formula, space group, system, functional, remark, isotropic ⁹¹Zr HFCC [MHz]
monoclinic ZrO₂, P2₁/c, "Cl atom occupying an O lattice site (Cl_O), charge 0, spin 1/2, on the O site with 3 Zr at a mean 2.09 Å, about C1 symmetry, nucleus: Zr with 6 O at 2.10 to 2.27 Å and 1 Cl at 2.44 Å, with the most spin", HSE06, "hardly checked against measurements for such a metal; much of the isotropic part may be the PAW potential's error; the isotropic part is numerically unsure by about 3 MHz; the orbital term is left out, and may be large; the isotropic part lacks core polarization", 60.0
monoclinic ordered Hf₀.₅Zr₀.₅O₂, Pc, "pair made of an O monovacancy and a F atom occupying an O lattice site (V_O–F_O), polar orthorhombic phase, Hf and Zr in alternate (001) planes, charge 0, spin 1/2, on the O site with 2 Hf and 1 Zr at a mean 2.11 Å and the O site with 2 Hf and 2 Zr at a mean 2.19 Å, about C1 symmetry, nucleus: Zr with 7 O at 2.03 to 2.30 Å, 3.56 Å from the atom with the most spin", PBEsol on HSE06 geometries, "hardly checked against measurements for such a metal; much of the isotropic part may be the PAW potential's error; the isotropic part is numerically unsure by about 3 MHz; the orbital term is left out, and may be large; the isotropic part lacks core polarization", -8.41